Q: What does PET-OMat-S (machine-learned potential) give for RbScGeBr<sub>6</sub> (space group P312, No. 149)?
A: The VRH shear modulus G is 4.54 GPa, the modulus of elasticity (Hill average) is 12.07 GPa, the elastic stiffness coefficient c<sub>11</sub> is 25.81 GPa, the elastic stiffness coefficient c<sub>12</sub> is 14.47 GPa, the elastic stiffness coefficient c<sub>13</sub> is 7.97 GPa and the elastic stiffness coefficient c<sub>33</sub> is 10.13 GPa.

Q: What does PET-OMat-S (machine-learned potential) give for tetragonal NbVPt2 (space group P4/mmm)?
A: The VRH shear modulus G is 117.6 GPa, the modulus of elasticity (Hill average) is 300.9 GPa, the elastic stiffness coefficient c<sub>11</sub> is 315.6 GPa, the elastic stiffness coefficient c<sub>12</sub> is 207.7 GPa, the elastic stiffness coefficient c<sub>13</sub> is 149.3 GPa and the elastic stiffness coefficient c<sub>33</sub> is 399.6 GPa.

Task: estimate the SOGGA result for RbVOBr2Cl2 (space group C2).
Answer: VRH shear modulus G 3.87 GPa, modulus of elasticity (Hill average) 9.74 GPa, highest phonon frequency at q = 0 for the cell used in the calculation 1040 cm^-1, ΔE<sub>mix</sub> vs. C2 RbVOBr<sub>4</sub> and C2 RbVOCl<sub>4</sub> 3.470 meV/atom, polycrystalline Poisson's ratio ν (Hill average) 0.261 and speed of sound (longitudinal, polycrystalline) 1.886 km/s

Q: What does PET-OMat-S (machine-learned potential) give for SrPtAl2 (space group R3m)?
A: The VRH shear modulus G is 30.97 GPa, the modulus of elasticity (Hill average) is 79.47 GPa, the elastic stiffness coefficient c<sub>11</sub> is 147.1 GPa, the elastic stiffness coefficient c<sub>12</sub> is 50.86 GPa, the elastic stiffness coefficient c<sub>13</sub> is 27.36 GPa and the elastic stiffness coefficient c<sub>33</sub> is 78.56 GPa.

Q: What does MACE-MPA-0 (machine-learned potential) give for Sr<sub>2</sub>AgAuCu<sub>2</sub>Si<sub>4</sub> (space group C222, No. 21)?
A: The VRH shear modulus G is 40.67 GPa, the modulus of elasticity (Hill average) is 103.8 GPa, the highest phonon frequency at q = 0 for the cell used in the calculation is 364.9 cm^-1, the ΔE<sub>mix</sub> vs. I-4m2 SrAuCuSi<sub>2</sub> and I-4m2 SrAgCuSi<sub>2</sub> is -1.519 meV/atom, the polycrystalline Poisson's ratio ν (Hill average) is 0.275 and the speed of sound (longitudinal, polycrystalline) is 4.581 km/s.

Q: What does PET-OMAD-S (machine-learned potential) give for InAlSe<sub>2</sub> (space group C2/c, No. 15)?
A: The VRH shear modulus G is 11.56 GPa, the modulus of elasticity (Hill average) is 29.67 GPa, the polycrystalline Poisson's ratio ν (Hill average) is 0.284, the speed of sound (longitudinal, polycrystalline) is 2.776 km/s, the shear sound speed (polycrystalline) is 1.526 km/s and the Debye characteristic temperature from elastic data is 173.0 K.

Q: What does PET-MAD-S 1.6 (machine-learned potential) give for In5AlAs3Sb3 (space group P3m1)?
A: The VRH shear modulus G is 22.75 GPa, the modulus of elasticity (Hill average) is 59.22 GPa, the elastic stiffness coefficient c<sub>11</sub> is 84.05 GPa, the elastic stiffness coefficient c<sub>12</sub> is 33.74 GPa, the elastic stiffness coefficient c<sub>13</sub> is 29.55 GPa and the elastic stiffness coefficient c<sub>33</sub> is 93.55 GPa.

Q: What does MACE-MPA-0 (machine-learned potential) give for Hg<sub>2</sub>Mg<sub>3</sub>S<sub>3</sub>Te<sub>2</sub> (space group R3m, No. 160)?
A: The VRH shear modulus G is 13.64 GPa, the modulus of elasticity (Hill average) is 36.87 GPa, the elastic stiffness coefficient c<sub>11</sub> is 59.27 GPa, the elastic stiffness coefficient c<sub>12</sub> is 32.64 GPa, the elastic stiffness coefficient c<sub>13</sub> is 29.44 GPa and the elastic stiffness coefficient c<sub>33</sub> is 71.79 GPa.